DFT results

aqueous species PdCl3(OH)²⁻, square planar, singlet; ωB97M-V/SMD//B3LYP-D4 with no outer waters; highest occupied molecular orbital (HOMO) energy: -8.659 eV; lowest unoccupied MO energy (orbital may be spatially diffuse): 0.167 eV; ΔG_solv (implicit solvent): -763.0 kJ mol⁻¹; electric dipole moment with respect to the center of mass: 1.93 D